Simulation summary

Compound; Symmetry; System; Functional; Remark; Result
amorphous oxide with a metal composition of In:Ga:Zn = 1:3:2; -; "Ga atom (with a share of the trapped electrons; neighbours O at 1.83, 1.88 and 1.89 Å; nearest metal In at 2.57 Å; 2.67 Å from the defect) at an O vacancy holding one H (charge -1; as H on metal; the missing O was bonded to 2 Ga and 1 Zn; nearest metals Zn at 1.9 Å, Ga at 2.0 Å, Ga at 2.7 Å, Ga at 3.2 Å and In at 3.4 Å)"; r2SCAN ΔSCF; "not checked against measurements; a learned potential made the glass; metals trap two of the electrons, and in HSE06 such forms are almost never as stable as charge +1; without the cell's charged background, about 0.2 eV higher per unit of positive charge"; EB(Ga 2p) − ⟨EB(Ga 2p, defect-free film)⟩ -0.73 eV
aqueous-phase [Zn(HS)(H2O)4]+; -; "distorted trigonal bipyramidal, singlet; ligand, in any protonation state: sulfide"; B3LYP-D4/C-PCM with no outer waters; -; "bond length from Zn to HS 2.279 Å; minimum Zn–O(H2O) bond distance 2.091 Å; longest Zn–O(aqua) distance 2.204 Å"
InCp adsorbed on hydroxylated β-Ga2O3(010), with 5.8 terminal OH and 5.8 bridging OH per nm²; -; coverage 0.73 per nm², intact; HSE06-D3//r2SCAN+rVV10; not checked against measurements; adsorption energy (negative if bound) -0.75 eV
aqueous-phase scission of the silicon–oxygen bond in Si(OH)F2-OSiH3 (a molecular model for SiO2) by H2O2 (whose oxygen–oxygen bond stays intact); -; associative attack at 1 molar etchant, with 3 more water molecules included explicitly; ωB97M-V/SMD//B3LYP-D4; this method missed its lab check; "reactant complex (RC) electronic energy relative to infinitely separated reactants -37.2 kJ/mol; electronic energy of TS1 (Si–O bond formation and H transfer) relative to the separated reactants -13.7 kJ/mol; relative electronic energy of the first intermediate (adduct, separated reactants = 0) -20.7 kJ/mol; electronic energy change from the isolated reactants to transition state 2 (hydrogen transfer) 4.4 kJ/mol; ΔE_elec of INT2 (adduct) vs. separated reactants -0.1 kJ/mol; ΔE(TS3, Si–O cleavage) relative to isolated reactants 5.5 kJ/mol"
rutile SnO2; P4_2/mnm, tetragonal; B at the Sn position (B_Sn), charge state -1, off-site B (interstitial–vacancy-like), free-carrier scattering neglected, defect concentration 1×10²⁰ cm⁻³; HSE06 (partly with r2SCAN force constants) + T-matrix and Boltzmann transport; the same calculation in r2SCAN missed its lab check on dopants that give free carriers; "average inverse relaxation time for phonon-defect scattering at 1.5 THz (mass term only) 0.56 ns⁻¹; average inverse relaxation time for phonon-defect scattering at 2 THz (mass term only) 1.8 ns⁻¹; average inverse relaxation time for phonon-defect scattering at 3 THz (mass term only) 9.1 ns⁻¹; average inverse relaxation time for phonon-defect scattering at 4 THz (mass term only) 29 ns⁻¹; average inverse relaxation time for phonon-defect scattering at 6 THz (mass term only) 63 ns⁻¹; average inverse relaxation time for phonon-defect scattering at 8 THz (mass term only) 33 ns⁻¹"
amorphous SiO2 with 4.1 Si-CH3 per nm²; -; "B atom (in BF2; bonded to 2 F, and to C of the surface) of reacted BF3 (split into CH3BF2 (with CH3 from the slab, with no bond to the surface) and F (on Si)), coverage 0.69 per nm²"; r2SCAN+rVV10; "one small patch, and a learned potential made the glass; other products may be lower"; "r(B-F) 1.33 Å; length of the B-C bond to the substrate 1.55 Å; height along the surface normal, measured from the adsorbate-free slab's topmost heavy atom -1.2 Å"
PF2⁺ + O + 2e⁻ channel in electron ionization of gaseous POF2; -; -; B2GP-PLYP-D3(BJ)//ωB97X-D3(BJ); not checked against measurements; thermodynamic threshold (T = 0 K) 13.93 eV
o-HfO2; Pca2_1, orthorhombic; interstitial Si (Si_i) diffusion, path: the lowest for long-range travel along one line, charge +4; HSE; "a rival form or path lies close; not checked against measurements"; "migration volume (positive if pressure raises the barrier) -2.7 Å3; dE_m/dε for in-plane biaxial strain, (001) plane (ε > 0 in tension) 165 meV/%; strain derivative of the migration barrier for uniaxial stress along [100] (tensile strain positive) 100 meV/%"
second intermediate in Si–O bond cleavage of SiF3-OSi(OH)F2 (SiO2 cluster model) by H3PO4 in water; -; "3 further explicit waters, etchant at 1 mol/L, associative path; at this point: adduct"; ωB97M-V/SMD//B3LYP-D4; -; "WBI(Si–O_leaving) 0.55; intrinsic atomic orbital partial charge on the central silicon atom 1.96 e; charge of the departing O atom in the intrinsic atomic orbital basis -1.03 e"
gaseous (1,5-cyclooctadiene)dimethylplatinum (PtMe2(cod)); -; "C atom (bonded to 3 H and Pt; one of 2 alike), one molecule in free space"; r2SCAN ΔSCF on r2SCAN+rVV10 geometries; its lab check passed, but lacked some of these elements; "C 1s photoelectron peak position on a vacuum-referenced binding-energy scale calibrated with one experimental line 288.77 eV; C 1s core-level shift with respect to C bound to 4 H atoms in gaseous CH4 -2.07 eV; ΔBE_initial(C 1s) vs. C bonded to 4 H in CH4(g) -0.50 eV; C 1s final-state shift (screening part only) vs. C bonded to 4 H in CH4(g) -1.57 eV"
Mo_2 on single-layer MoSe2; -; minimum-energy piled-up or vertical arrangement; r2SCAN+rVV10; -; "shortest Mo-Mo internuclear distance in the cluster 2.02 Å; d_min(Se_surf) 2.77 Å; Q_Bader of the cluster 0.42 e; net spin magnetisation of the cluster by Hirshfeld partitioning 0.8 μ_B; adhesion energy relative to the free cluster frozen in its supported geometry (positive = bound) 1.18 eV"
Mo(CO)6 adsorbed on an amorphous Si2N2O surface terminated with 1.7 NH2, 3.4 OH and 3.4 NH groups per nm²; -; undissociated, 0.85 molecules/nm²; rev-vdW-DF2//r2SCAN+rVV10; "not checked against measurements; one small patch, and a learned potential made the glass; the surface is metastable, as it has a lower form"; adsorption energy (negative if bound) -0.49 eV
TaSi2; P6_222, hexagonal; vacancy-mediated Ni diffusion, occupying the Ta lattice site, associated with a missing Ta atom; r²SCAN; "not checked against measurements; an upper bound; activation energies built on it missed their lab check"; "migration barrier Em (∥ [001]) 5.23 eV; Em (3D), upper bound 5.52 eV; maximum saddle-point energy of the dopant-moving jumps, with the lowest dopant–vacancy pair as zero 3.11 eV"
the reaction CH2C(O)NC* → CH2CO* + CN* on Ni(111); -; -; optB88-vdW//rev-vdW-DF2; not checked against measurements; reaction energy with each species adsorbed separately -0.04 eV
cubic Sc2O3; Ia-3, cubic; Cu interstitial (Cu_i); r²SCAN; "the spin is unsure; a lower state may be missing"; "N_unpaired (q = +3) 2; N_unpaired (q = +2) 1; N_unpaired (q = +1) 0.0; Cu site-projected magnetic moment inside the PAW augmentation sphere, defect charge +3 0.78 μ_B; Cu site-projected magnetic moment inside the PAW augmentation sphere, defect charge +2 0.54 μ_B"
gas-phase dissociation SbCl2(NMe2)⁻ → SbCl2⁻ + NMe2; -; -; ωB97M-V//ωB97X-D3(BJ); "not checked against measurements; a ground state's spin is unsure"; E_diss at 0 K 1.95 eV
iPrOH adsorbed on bare Ge(100), with buckled dimers (p(2×2)); -; coverage 0.78 per nm², intact; HSE06-D3//r2SCAN+rVV10; the same calculation in r2SCAN+rVV10 missed its lab check; adsorption energy (negative if bound) -1.04 eV
amorphous InGaZnO4 of low density (5.53 g/cm³); -; "O atom (bonded to 2 In and 1 Ga; 2.93 Å from the defect) at an O vacancy (charge 0; the missing O was bonded to 1 In, 1 Ga and 1 Zn; nearest metals Zn at 1.4 Å, Ga at 1.7 Å, In at 1.9 Å, Zn at 2.8 Å and Zn at 3.4 Å)"; HSE06 on r2SCAN geometries; "such values missed their lab check; a learned potential made the glass"; ¹⁷O C_Q 5.95 MHz
interstitial H in amorphous In-Ga-Zn oxide (In:Ga:Zn = 2:2:1); -; mean over samples; HISS + transition-state theory with r2SCAN prefactors; "a learned potential made the glass; the activation energy is too high, to judge by measurements"; "base-10 logarithm of the defect diffusivity in cm²/s at 100 °C, Fermi energy at the conduction band edge, with trapping at charge -1 -20.4; base-10 logarithm of the defect diffusivity in cm²/s at 200 °C, Fermi energy at the conduction band edge, with trapping at charge -1 -16.3; base-10 logarithm of the defect diffusivity in cm²/s at 300 °C, Fermi energy at the conduction band edge, with trapping at charge -1 -13.7; base-10 logarithm of the defect diffusivity in cm²/s at 400 °C, Fermi energy at the conduction band edge, with trapping at charge -1 -11.8"
Cl-terminated Si(001)-(2×1); -; "reaction SiH4(g) + Cl* → H* + SiH3Cl(g) (exchange with a surface group; the two bonds swap partners) at a surface Ge atom next to Si, lateral cell area of 2.36 nm²"; ωB97M-V//r2SCAN+rVV10 with a CCSD(T) cluster correction; "not checked against measurements; other bonds change too"; "activation energy from the adsorbed state 1.47 eV; TS energy vs. separated reactants 1.31 eV; reverse barrier from the adsorbed products 1.62 eV"
Ir(111) with a quarter monolayer of O adsorbed at fcc hollows in a (2×2) pattern; -; C atom (bonded to 3 H and C) of intact adsorbed acetic acid, adsorbed at a surface density of 0.98 × 10¹⁴ per cm²; r2SCAN ΔSCF on r2SCAN+rVV10 geometries; "not checked against measurements; at best metastable, as a reacted form is lower"; ΔBE_initial(C 1s) vs C bonded to 3 H and C in gas-phase AcOH (adsorbate-free surface WF added) 1.18 eV
AlN(10-10) with 1 ML NH2 atop surface Al and 1 ML H atop surface N (one per site); -; band of the scissor of NH2 bonded to Al (one mode per cell) at the reacting site after the step N-H* + SiMe3(NMe2) → N-SiMe3* + HNMe2, A_cell = 0.9 nm²; GGA-PBEsol; "not checked against measurements; the product may have lower forms"; integrated IR absorption intensity per cell, polarised along the surface normal 4.3 km/mol
amorphous Ga-Zn oxide (Ga:Zn = 1:1); -; "O atom (bonded to 2 Ga and 1 Zn; 3.20 Å from the defect) at an O vacancy (charge +2; the missing O was bonded to 2 Ga and 1 Zn; nearest metals Ga at 1.9 Å, Ga at 2.0 Å, Zn at 2.2 Å, Zn at 3.1 Å and Ga at 3.2 Å)"; HSE06 on r2SCAN geometries; "such values missed their lab check; a learned potential made the glass"; ¹⁷O C_Q 5.40 MHz
aqueous conversion of [Ce(C6H4O2)(OH)(H2O)4] (distorted pentagonal bipyramidal, doublet, ligand bound by 2 phenolic O) to [Ce(C6H4O2)(OH)(H2O)3] (trigonal prismatic, doublet, ligand bound by 2 phenolic O); -; "balanced by liquid water; ligand, in any protonation state: catecholate"; r2SCAN-D4/SMD//B3LYP-D4 with no outer waters; "not checked against measurements; Ce's f orbital was held fixed, which can move it by several kJ/mol"; standard ΔG at 25 °C -2.8 kJ/mol